Calculated properties

| formula | space group | system | theory | remark | log10 of the net-transport (not tracer) diffusivity of Si in cm²/s at 100 °C (in the basal plane) | log10 of the net-transport (not tracer) diffusivity of Si in cm²/s at 300 °C (in the basal plane) | log10 of the net-transport (not tracer) diffusivity of Si in cm²/s at 400 °C (in the basal plane) | prefactor of the net-transport (not tracer) diffusivity of Si (in the basal plane) [cm²/s] |
|---|---|---|---|---|---|---|---|---|
| palladium silicide | P-62m | stoichiometric compound | r²SCAN + transition-state theory with r²SCAN vibrations | this method missed its lab check on diffusion in compounds; the vibrations may not be converged with the k-points; a lower path may exist; may depend on the cell's size; the crystal distorts easily, so it may depend on the cell; may be far off, as the crystal is nearly unstable | -44.9 | -30.7 | -26.6 | 0.0002 |